Relaxed structures from a DFT study of the aqueous equilibrium [Ce(C2H6O7P2)(H2O)7]²⁺ ⇌ [Ce(C2H6O7P2)(OH)(H2O)5]⁺ + H2O + H⁺; ligand, in any protonation state: 1-hydroxyethane-1,1-diphosphonate

They can include metastable forms and fragments. Learned potentials proposed many of the starting structures.

A dissolved species (2 C, 1 Ce, 18 H, 13 O and 2 P atoms, charge +2, singlet), relaxed in B3LYP-D4 in a continuum of water:
36
pbc="F F F"
Ce -0.031 -0.25 1.442
O -0.243 1.427 0.044
P -0.27 1.934 -1.421
O 1.184 2.488 -1.762
O -1.3 2.955 -1.717
C -0.471 0.4 -2.455
C -0.326 0.717 -3.944
O -1.751 -0.172 -2.156
P 0.8 -0.801 -1.883
O 0.357 -1.299 -0.491
O 0.669 -1.988 -2.919
O 2.144 -0.137 -1.852
H 0.68 1.094 -4.171
H -0.51 -0.189 -4.537
H -1.06 1.486 -4.23
O 1.289 -0.829 3.497
O -0.36 -2.657 1.927
O -1.692 -0.127 3.258
O 2.355 0.057 0.918
O -2.243 -0.669 0.491
O 0.455 1.836 2.711
H 1.857 1.766 -1.767
H -2.443 0.331 -2.617
H 1.278 -2.74 -2.799
H 2.513 0.064 -0.057
H 2.085 -1.364 3.337
H 0.785 -1.303 4.18
H -0.617 -2.882 2.836
H -0.997 -3.11 1.347
H -1.385 0.242 4.103
H -2.182 -0.938 3.476
H 2.745 0.873 1.271
H -2.188 -0.492 -0.484
H -2.948 -0.096 0.835
H 1.118 1.767 3.418
H 0.704 2.604 2.171

A dissolved species with 12 outer waters (2 C, 1 Ce, 44 H, 26 O and 2 P atoms, charge +2, singlet), relaxed in B3LYP-D4 in a continuum of water:
75
pbc="F F F"
Ce 0.188 0.484 -1.464
O -0.595 2.219 -0.406
P -1.802 3.028 0.114
O -1.647 3.082 1.688
O -1.931 4.386 -0.486
C -3.301 1.976 -0.181
C -4.586 2.789 -0.025
O -3.266 0.874 0.742
P -3.206 1.198 -1.861
O -1.995 0.235 -1.827
O -3.096 2.251 -2.914
O -4.504 0.335 -2.019
H -4.641 3.586 -0.779
H -4.621 3.251 0.974
H -5.458 2.13 -0.138
O 0.417 -1.968 -1.591
O -0.967 -0.554 0.563
O 2.068 -0.177 -2.842
O 1.708 0.46 0.447
O -0.449 1.642 -3.583
O 1.73 2.372 -1.985
O 2.063 -2.225 0.61
H -0.917 2.494 2.061
H -3.465 1.199 1.636
H -4.501 -0.603 -1.59
H -0.438 -2.401 -1.347
H 1.042 -2.2 -0.856
H -1.785 -0.038 0.754
H -0.519 -0.709 1.427
H 2.603 -1.03 -2.809
H 2.666 0.535 -3.114
H 1.286 0.891 1.236
H 1.86 -0.494 0.67
H 0.121 2.382 -3.845
H -1.369 1.999 -3.524
H 2.554 2.377 -1.447
H 1.305 3.268 -1.907
H 2.987 -2.478 0.351
H 1.743 -2.902 1.224
O -1.54 -4.903 1.227
H -0.737 -5.404 1.012
H -1.353 -4.506 2.093
O 0.432 4.75 -1.98
H 0.909 5.519 -1.633
H -0.398 4.702 -1.453
O 5.414 -0.245 0.925
H 5.052 0.514 0.423
H 4.81 -0.33 1.698
O -2.542 -2.244 3.11
H -2.673 -2.523 2.189
H -2.742 -3.032 3.639
O -1.985 -2.81 -0.522
H -1.695 -2.024 0.002
H -1.846 -3.583 0.076
O -0.127 -1.002 3.124
H -0.954 -1.528 3.261
H 0.618 -1.601 3.28
O 3.525 -2.359 -2.793
H 2.964 -3.145 -2.882
H 3.948 -2.444 -1.902
O 3.908 1.893 -0.295
H 4.067 2.637 0.306
H 3.171 1.381 0.115
O -4.535 -2.024 -1.023
H -3.619 -2.357 -0.823
H -5.002 -2.032 -0.173
O 4.592 -2.51 -0.279
H 5.193 -3.235 -0.053
H 4.984 -1.684 0.12
O 0.377 1.604 2.567
H 0.14 0.734 2.97
H 0.903 2.074 3.232
O 3.523 -0.715 2.964
H 2.973 0.073 3.098
H 2.967 -1.304 2.425

A dissolved species with 12 outer waters (2 C, 1 Ce, 44 H, 26 O and 2 P atoms, charge +2, singlet), relaxed in B3LYP-D4 in a continuum of water:
75
pbc="F F F"
Ce 0.997 -0.521 -0.56
O -0.09 1.375 -0.859
P -1.378 2.106 -1.279
O -1.76 3.083 -0.094
O -1.251 2.872 -2.557
C -2.737 0.84 -1.291
C -3.991 1.385 -1.977
O -2.984 0.46 0.067
P -2.168 -0.728 -2.081
O -0.997 -1.229 -1.203
O -1.801 -0.515 -3.512
O -3.346 -1.751 -1.902
H -3.799 1.579 -3.041
H -4.31 2.324 -1.503
H -4.808 0.654 -1.89
O 1.388 -2.781 -1.675
O -0.707 -0.18 1.351
O 3.458 -1.303 -0.37
O 2.162 0.463 1.395
O 0.972 -0.39 -3.08
O 2.589 1.327 -1.361
O 1.039 -2.338 1.15
H -1.318 2.872 0.789
H -3.49 1.17 0.549
H -3.286 -2.339 -1.055
H 0.711 -3.415 -1.338
H 1.211 -2.679 -2.623
H -1.565 0.035 0.901
H -0.488 0.653 1.823
H 3.518 -2.248 -0.089
H 3.774 -0.79 0.392
H 2.077 1.439 1.38
H 1.834 0.118 2.262
H 1.147 0.535 -3.394
H 0.053 -0.56 -3.391
H 3.497 1.045 -1.639
H 2.679 2.017 -0.675
H 1.836 -2.916 1.075
H 1.063 -1.951 2.063
O 4.855 0.159 -2.267
H 5.731 0.433 -1.953
H 4.589 -0.577 -1.677
O 3.3 -3.816 0.677
H 3.919 -4.084 1.374
H 3.199 -4.591 0.102
O -0.409 2.51 2.084
H -0.626 2.977 2.905
H 0.467 2.855 1.789
O 0.894 4.672 -1.298
H 0.205 4.224 -1.825
H 1.603 4.858 -1.933
O -0.502 -4.216 -0.234
H -0.117 -3.664 0.481
H -0.309 -5.133 0.014
O -1.07 -0.81 4.835
H -1.605 -1.3 4.173
H -1.457 0.078 4.862
O 1.947 3.205 0.779
H 1.539 3.726 0.038
H 2.586 3.803 1.195
O -3.102 -3.292 0.128
H -2.239 -3.732 -0.06
H -2.93 -2.83 0.979
O 1.29 2.244 -3.689
H 0.393 2.514 -3.394
H 1.813 2.223 -2.861
O -2.06 -2.236 2.585
H -1.51 -3.025 2.707
H -1.467 -1.581 2.149
O 1.298 -0.986 3.504
H 0.464 -0.862 4.028
H 1.97 -1.287 4.133
O -4.332 2.387 1.38
H -3.749 3.14 1.185
H -4.305 2.296 2.346

A dissolved species with 12 outer waters (2 C, 1 Ce, 44 H, 26 O and 2 P atoms, charge +2, singlet), relaxed in B3LYP-D4 in a continuum of water:
75
pbc="F F F"
Ce -0.215 -0.196 1.649
O 1.753 0.762 1.113
P 2.341 2.056 0.543
O 2.249 3.247 1.435
O 3.837 1.736 0.132
C 1.444 2.355 -1.054
C 2.083 3.497 -1.846
O 1.479 1.112 -1.762
P -0.318 2.688 -0.643
O -0.794 1.702 0.389
O -0.438 4.161 -0.177
O -1.156 2.543 -1.964
H 1.5 3.715 -2.751
H 3.1 3.207 -2.144
H 2.139 4.41 -1.238
O -1.777 0.116 3.611
O 1.731 -1.899 1.137
O -2.743 -0.053 0.83
O -0.985 -2.179 1.925
O 1.09 -0.623 3.748
O -0.178 -0.829 -0.812
O 0.099 2.063 3.045
H 3.918 0.793 -0.215
H 1.373 1.248 -2.749
H -1.156 4.331 0.573
H -1.649 1.646 -2.062
H -2.38 -0.638 3.705
H -2.352 0.89 3.403
H 1.375 -2.653 0.634
H 2.38 -1.476 0.531
H -2.777 0.095 -0.136
H -3.238 -0.892 0.992
H -1.947 -2.376 1.864
H 2.044 -0.541 3.596
H 0.931 -1.571 4.005
H 0.527 -0.269 -1.222
H 0.048 -1.774 -0.928
H 0.441 1.817 3.919
H 0.81 2.599 2.635
O -3.258 2.128 2.411
H -4.194 2.218 2.646
H -3.221 1.424 1.719
O 0.533 -6.197 -0.162
H -0.142 -6.808 -0.5
H 1.329 -6.408 -0.675
O -3.631 -2.58 1.198
H -3.457 -2.921 0.283
H -4.457 -2.983 1.505
O 3.535 -0.725 -0.771
H 2.891 -0.415 -1.433
H 4.214 -1.251 -1.262
O 5.472 -2.188 -2.025
H 5.182 -3.079 -2.278
H 5.789 -1.791 -2.852
O -2.325 0.262 -1.982
H -2.715 -0.108 -2.789
H -1.561 -0.317 -1.731
O -2.787 -3.249 -1.302
H -2.808 -2.404 -1.778
H -1.837 -3.38 -1.066
O -0.197 -3.556 -0.332
H 0.059 -4.507 -0.275
H -0.509 -3.28 0.561
O 1.266 1.359 -4.398
H 0.88 0.558 -4.785
H 0.608 2.076 -4.575
O 0.268 -3.161 4.145
H 0.907 -3.85 3.907
H -0.24 -2.979 3.317
O -2.131 4.511 1.652
H -2.859 5.088 1.373
H -2.554 3.647 1.901
O -0.511 3.439 -4.561
H -0.843 3.261 -3.657
H -1.284 3.344 -5.138

A dissolved species with 12 outer waters (2 C, 1 Ce, 44 H, 26 O and 2 P atoms, charge +2, singlet), relaxed in B3LYP-D4 in a continuum of water:
75
pbc="F F F"
Ce 0.296 -0.253 1.151
O 2.235 0.504 0.224
P 2.787 1.802 -0.382
O 2.803 2.966 0.556
O 4.234 1.531 -0.945
C 1.715 2.154 -1.855
C 2.289 3.28 -2.717
O 1.636 0.92 -2.578
P 0.019 2.56 -1.248
O -0.377 1.606 -0.15
O -0.003 4.044 -0.791
O -0.944 2.486 -2.472
H 1.61 3.505 -3.553
H 3.257 2.964 -3.128
H 2.435 4.195 -2.128
O -1.268 0.455 3.049
O 1.992 -2.128 0.837
O -2.222 -0.268 0.287
O -0.614 -2.132 1.688
O 1.617 -0.659 3.206
O 0.153 -1.005 -1.269
O 0.911 2.09 2.321
H 4.3 0.769 -1.622
H 1.196 1.03 -3.467
H -0.225 4.201 0.22
H -1.273 1.538 -2.736
H -1.931 -0.269 3.207
H -1.784 1.238 2.799
H 1.654 -3 1.086
H 2.423 -2.256 -0.043
H -2.163 0.374 -0.438
H -2.499 -1.123 -0.129
H -1.508 -2.1 2.096
H 1.481 -1.592 3.505
H 1.359 -0.084 3.965
H 0.872 -0.549 -1.764
H 0.256 -1.974 -1.336
H 1.118 2.025 3.271
H 1.703 2.463 1.862
O 4.153 -0.308 -2.768
H 3.274 0.046 -3.018
H 3.934 -1.169 -2.341
O -3.078 -2.592 -0.858
H -3.684 -3.093 -0.292
H -2.236 -3.111 -0.881
O 0.356 0.878 -4.933
H -0.445 0.476 -4.534
H 0.729 0.194 -5.51
O -4.067 -0.952 -2.847
H -4.723 -0.378 -2.421
H -3.799 -1.595 -2.15
O -0.566 -3.606 -0.633
H -0.306 -4.535 -0.549
H -0.529 -3.222 0.278
O -0.493 4.34 1.667
H -1.445 4.278 1.842
H -0.096 3.507 2.029
O -2.965 -1.633 3.167
H -3.282 -2.035 3.989
H -3.749 -1.227 2.721
O -1.606 0.123 -3.116
H -2.549 -0.186 -3.053
H -1.102 -0.407 -2.458
O -4.686 -0.238 1.587
H -3.859 -0.055 1.086
H -4.942 0.612 1.977
O 3.237 -2.633 -1.552
H 2.596 -3.023 -2.169
H 3.903 -3.326 -1.417
O 0.927 -3.269 3.665
H 0.267 -3.015 2.975
H 0.41 -3.421 4.47
O 0.613 1.169 4.954
H 0.542 1.148 5.92
H -0.272 0.951 4.595

A dissolved species with 12 outer waters (2 C, 1 Ce, 42 H, 25 O and 2 P atoms, charge +2, singlet), relaxed in B3LYP-D4 in a continuum of water:
72
pbc="F F F"
Ce 0.596 -0.095 0.445
O 0.626 1.515 -1.111
P 0.618 1.874 -2.606
O 2.117 2.144 -3.074
O -0.23 3.055 -2.951
C 0.097 0.345 -3.52
C 0.265 0.517 -5.032
O -1.262 0.044 -3.18
P 1.15 -1.04 -2.891
O 0.694 -1.312 -1.445
O 0.833 -2.314 -3.753
O 2.586 -0.623 -3.01
H 1.32 0.655 -5.304
H -0.118 -0.378 -5.543
H -0.303 1.391 -5.38
O 1.993 -0.85 2.371
O -0.067 -2.395 1.091
O -1.119 0.381 2.109
O 2.958 -0.078 -0.247
O -1.706 -0.175 -0.549
O 1.35 1.83 1.617
H 2.645 1.31 -3.074
H -1.866 0.758 -3.526
H -0.132 -2.638 -3.633
H 3.015 -0.173 -1.224
H 2.244 -1.802 2.282
H 1.511 -0.782 3.21
H -0.354 -2.458 2.04
H -0.809 -2.733 0.528
H -0.773 0.398 3.041
H -1.872 -0.272 2.135
H 3.548 -0.802 0.109
H -1.6 -0.075 -1.533
H -2.263 0.583 -0.247
H 1.572 1.831 2.581
H 1.045 2.754 1.365
O 1.956 1.807 4.288
H 2.838 1.446 4.475
H 1.941 2.677 4.718
O -0.807 -2.453 3.698
H -0.552 -3.197 4.263
H -0.478 -1.641 4.141
O 4.533 -2.092 0.526
H 5.159 -1.859 1.228
H 3.881 -2.694 0.95
O -3.045 -1.479 2.39
H -2.454 -2.002 2.973
H -3.77 -1.182 2.962
O -0.177 0.137 4.622
H -0.761 0.39 5.353
H 0.598 0.747 4.666
O -1.528 4.138 -0.727
H -2.04 3.402 -0.325
H -1.118 3.761 -1.537
O -2.687 2.201 -3.948
H -3.415 2.39 -3.337
H -1.93 2.734 -3.619
O -2.103 -2.89 -0.635
H -2.922 -3.286 -0.298
H -2.229 -1.915 -0.57
O 2.429 -3.457 1.678
H 1.521 -3.38 1.313
H 2.415 -4.202 2.298
O -2.832 2.031 0.564
H -3.757 2.11 0.845
H -2.33 1.775 1.364
O -1.681 -2.84 -3.398
H -1.836 -2.993 -2.436
H -1.92 -1.901 -3.517
O 0.613 4.263 0.925
H 0.367 4.813 1.684
H -0.189 4.253 0.334

A dissolved species with 12 outer waters (2 C, 1 Ce, 42 H, 25 O and 2 P atoms, charge +2, singlet), relaxed in B3LYP-D4 in a continuum of water:
72
pbc="F F F"
Ce 0.191 -0.057 0.673
O 0.402 1.643 -0.786
P 0.519 2.045 -2.264
O 2.059 2.131 -2.659
O -0.152 3.343 -2.592
C -0.161 0.632 -3.259
C 0.041 0.862 -4.76
O -1.544 0.463 -2.936
P 0.715 -0.889 -2.69
O 0.215 -1.166 -1.258
O 0.242 -2.078 -3.589
O 2.192 -0.617 -2.762
H 1.108 0.919 -5.014
H -0.413 0.034 -5.322
H -0.441 1.802 -5.066
O 1.435 -1.092 2.534
O -0.799 -2.299 1.149
O -1.253 0.333 2.556
O 2.476 -0.427 0.04
O -2.073 0.179 -0.311
O 1.311 1.762 1.853
H 2.456 1.223 -2.694
H -2.061 1.252 -3.252
H -0.282 -2.819 -3.074
H 2.646 -0.465 -0.925
H 1.937 -1.919 2.286
H 0.862 -1.332 3.279
H -1.084 -2.381 2.091
H -1.604 -2.461 0.589
H -1.456 1.178 3.033
H -1.459 -0.434 3.141
H 3.278 -0.041 0.5
H -1.931 0.316 -1.285
H -2.541 1.001 0.018
H 1.507 1.56 2.781
H 0.786 2.627 1.853
O -0.123 3.952 1.934
H -0.816 3.638 2.554
H -0.59 4.125 1.083
O -2.813 -2.466 -0.624
H -3.708 -2.763 -0.402
H -2.827 -1.484 -0.585
O 2.783 -3.278 1.747
H 2.211 -3.66 1.037
H 2.832 -3.965 2.429
O 4.679 0.367 1.252
H 5.017 -0.559 1.363
H 4.516 0.693 2.151
O -0.974 -3.852 -2.241
H -0.312 -4.074 -1.547
H -1.686 -3.384 -1.748
O 0.823 -4.196 -0.029
H 0.623 -5.083 0.308
H 0.225 -3.589 0.469
O -1.835 2.684 3.757
H -1.517 2.778 4.669
H -2.784 2.886 3.799
O -1.498 4.352 -0.434
H -1.832 5.239 -0.635
H -1.008 4.053 -1.239
O -3.237 2.435 0.486
H -3.207 2.511 1.451
H -2.646 3.155 0.154
O -2.7 2.821 -3.616
H -1.874 3.234 -3.281
H -3.383 3.072 -2.976
O 5.327 -2.27 1.25
H 5.914 -2.652 1.919
H 4.448 -2.69 1.405
O -1.617 -2.092 3.762
H -1.036 -2.367 4.49
H -2.503 -2.402 4.007
